Crystal & Space group & System & Method & Remark & Result \\
\hline
4H-silicon carbide & - & complex formed by a substitutional Cl impurity at the C site and interstitial N, in its lowest form at each charge & r2SCAN & its two charges lie on unlike sites or axes; one charge would lose its carrier to a band; not checked against measurements & transition level above valence band (0/-1) 2.96 eV; pressure coefficient of the transition level's height above the valence band (0/-1) 6 meV/GPa; pressure coefficient of the transition level's depth below the conduction band (0/-1) -4 meV/GPa \\
θ-aluminum oxide & C2/m & complex formed by a substitutional Hf impurity at the Al site and a vacancy on the O sublattice, in its lowest form at each charge & HSE06 & not checked against measurements & transition level above valence band (+1/0) 4.51 eV; pressure coefficient of the transition level's height above the valence band (+1/0) -4 meV/GPa; pressure coefficient of the transition level's depth below the conduction band (+1/0) 50 meV/GPa \\
magnesia & Fm-3m & substitutional C impurity at the O site, net spin 1 μB at charge +3 and 2 μB at charge +2, in a metastable form at charge +2 & r2SCAN & it has rearranged away from the named sites; one charge is never the lowest (negative U); this method missed its lab check & transition level above valence band (+3/+2) 3.18 eV; transition level below conduction band (+3/+2) 2.51 eV \\
silicon-I & - & Te-vacancy complex, in its lowest form at each charge & DD-r2SCAN & the spin is unsure & transition level above valence band (+1/0) 0.46 eV; pressure coefficient of the transition level's height above the valence band (+1/0) 3 meV/GPa; pressure coefficient of the transition level's depth below the conduction band (+1/0) -20 meV/GPa \\
Si2CN4 & Aea2 & vanadium (V, which isn't a vacancy) on Si's site & r2SCAN with HSE06 band edges & less sure for a partly filled d or f shell; the host's gap may be too narrow; this method missed its lab check & transition level above valence band (+1/0) 1.80 eV; transition level below conduction band (+1/0) 3.97 eV; transition level above valence band (0/-1) 3.10 eV; transition level below conduction band (0/-1) 2.67 eV \\
IGZO & P2/m & complex formed by Zn on the Ga site and a vacancy on the Ga sublattice, with its cations ordered, net spin 2 μB at charge 0 and 1 μB at charge -1 & DD-r2SCAN & - & transition level above valence band (0/-1) 2.15 eV; transition level below conduction band (0/-1) 1.93 eV \\
ordered ZnSe0.25S0.75 & P-43m & substitutional Sb impurity at the S site, an ordered alloy & HSE06 & a charge may not be stable; the host's gap may be too narrow; not checked against measurements & transition level above valence band (+2/+1) 0.27 eV; transition level below conduction band (+2/+1) 2.76 eV \\
arsenic selenide & C2/m & substitutional Nb impurity at the As site, on the 4i site with 6 Se neighbours at a mean 2.68 Å & G0W0 from r2SCAN + r2SCAN+rVV10 relaxation energies & less sure for a partly filled d or f shell; a charge may not be stable; not converged with the cell's size; not checked against measurements & transition level above valence band (+2/+1) 0.72 eV; transition level above valence band (0/-1) 0.88 eV; transition level above valence band (-1/-2) 0.82 eV \\
HfSiO4 & I41/amd & La on Hf's site next to P on Si's site, in its lowest form at each charge & r2SCAN & its two charges lie on unlike sites or axes; not checked against measurements & transition level above valence band (0/-2) 5.07 eV; pressure coefficient of the transition level's height above the valence band (0/-2) 22 meV/GPa; pressure coefficient of the transition level's depth below the conduction band (0/-2) 2 meV/GPa \\
wurtzite gallium(III) nitride & - & complex formed by a substitutional P impurity at the N site and a vacancy on the Ga sublattice, net spin 1 μB at charge -2 and 0 μB at charge -3 & HSE06 & the same atoms are lower as another defect & transition level above valence band (-2/-3) 2.87 eV; transition level below conduction band (-2/-3) 0.34 eV \\
w-aluminum nitride & - & complex formed by a substitutional S impurity at the N site and a substitutional S impurity at the N site, in its lowest form at each charge & r2SCAN & the pair may not be bound; its two charges lie on unlike sites or axes; not checked against measurements & transition level above valence band (+1/0) 4.55 eV; pressure coefficient of the transition level's height above the valence band (+1/0) 10 meV/GPa; pressure coefficient of the transition level's depth below the conduction band (+1/0) 32 meV/GPa \\
rhombohedral yttrium oxyfluoride & - & substitutional K impurity at the Y site & r2SCAN with HSE06 band edges & the host's gap may be too narrow; the carriers probably lie mostly on the host's atoms & transition level above valence band (+1/-1) 1.26 eV; transition level below conduction band (+1/-1) 5.38 eV; transition level above valence band (-1/-2) 1.58 eV; transition level below conduction band (-1/-2) 5.06 eV \\
ordered Mg0.5Zn0.5Se & P-4m2 & substitutional P impurity at the Zn site, an ordered alloy & r2SCAN+rVV10 with HSE06 band edges & a charge may not be stable; an unsure finite-size correction; the host's gap may be too narrow & transition level above valence band (+3/+2) 0.27 eV; transition level below conduction band (+3/+2) 2.67 eV \\
monoclinic zirconium dioxide & - & interstitial C & DD-RSH-CAM & a lower state may be missing; this method missed its lab check & transition level above valence band (+2/-2) 4.35 eV; transition level below conduction band (+2/-2) 1.98 eV \\